DFT results

antifluorite K2Te, under 3 GPa
functional: GW (G0W0 from PBE)
computed energy gap: 4.10 eV

rutile GeO2, -3.6% (001) biaxial strain, out-of-plane dimension fixed
functional: revPBE
computed energy gap: 2.55 eV
experiment: unstrained GeO2 (rutile, P42/mnm): band gap = 4.68 eV

tetragonal HfTaCN in P4/mmm
functional: GGA-PBE
cell volume per atom: 11.4 Å^3/atom

tetragonal Ga3P2As in I-4m2
functional: GGA-PBEsol
VRH shear modulus G: 49.59 GPa
Young's modulus (Voigt–Reuss–Hill average): 123.1 GPa
elastic constant C11: 154.8 GPa
elastic constant C12: 27.61 GPa
elastic constant C13: 56.15 GPa

B1 HfN, biaxially strained by +2.4% in the (110) plane
functional: PET-MAD-S 1.6 (machine-learned potential)
E_strain: 17.39 meV/atom
mean in-plane stress σ∥ (positive = tensile): 9.709 GPa

rock salt MgSe
functional: GW (G0W0 from PBE)
computed energy gap: 2.91 eV
experiment: MgSe (zinc blende, F-43m): band gap = 4.05 eV (300 K)

ferroelectric NaNO2
functional: r²SCAN
me*: 2.63 m_0

rock-salt LiBr in Fm-3m
functional: GGA-PBE
VRH shear modulus G: 16.12 GPa
Young's modulus (Voigt–Reuss–Hill average): 40.02 GPa
elastic constant C11: 42.25 GPa
elastic constant C12: 17.49 GPa
elastic constant C44: 19.24 GPa
experiment: shear modulus = 15.02 GPa (NaCl structure, polycrystal, 298 K, Voigt-Reuss-Hill average of single-crystal constants, from single-crystal elastic constants), Young's modulus = 37.67 GPa (NaCl structure, polycrystal, 298 K, Voigt-Reuss-Hill average of single-crystal constants, from single-crystal elastic constants), C11 = 39.4 GPa (rocksalt), C12 = 18.8 GPa (rock salt, single crystal), C44 = 19.1 GPa (rock salt, single crystal)